Calculated properties

* a free-standing (100) film of 6 cation layers cut from polar orthorhombic (Pca21) ZrO2, polar axis c, with 3 H2O taken up on each face per 26 Å² cell: r2SCAN+rVV10 (remark: not checked against measurements; some molecules are loosely bound and turn easily; sensitive to the arrangement of H) separation of cation layers 1 and 2 (layer 1 at the face with the higher vacuum level) 2.639 Å, separation of cation layers 2 and 3 (layer 1 at the face with the higher vacuum level) 2.635 Å, separation of cation layers 3 and 4 (layer 1 at the face with the higher vacuum level) 2.636 Å, separation of cation layers 4 and 5 (layer 1 at the face with the higher vacuum level) 2.636 Å, separation of cation layers 5 and 6 (layer 1 at the face with the higher vacuum level) 2.640 Å
* vacuum-separated HfO<sub>2</sub> (011) slab containing 8 cation planes and constructed from the non-centrosymmetric orthorhombic structure (space group Pca2_1), polar axis c, with 4 H2O taken up on each face per 37 Å² cell: r2SCAN+rVV10 (remark: not checked against measurements) interlayer spacing between cation layers 1 and 2 (numbered from the positively polarized surface) 1.618 Å, interlayer spacing between cation layers 2 and 3 (numbered from the positively polarized surface) 1.848 Å, interlayer spacing between cation layers 3 and 4 (numbered from the positively polarized surface) 1.783 Å, interlayer spacing between cation layers 4 and 5 (numbered from the positively polarized surface) 1.802 Å, interlayer spacing between cation layers 5 and 6 (numbered from the positively polarized surface) 1.787 Å, interlayer spacing between cation layers 6 and 7 (numbered from the positively polarized surface) 1.766 Å